a supported Cu_5 cluster on bare TiN(100) (unreacted with the surface) was studied in RPBE (remark: the same calculation in r2SCAN+rVV10 missed its lab check; the flat form isn't level), where its energy of the heaped or upright form less the flat-lying form equals -0.24 eV.